When bismuth at the molybdenum position (Bi(Mo)) in A15 Mo₃Ge (1 in 24) is calculated with HSE06, the D(E) averaged from about 0.4 eV below to about 0.4 eV above E_F is 0.428 states/eV per atom.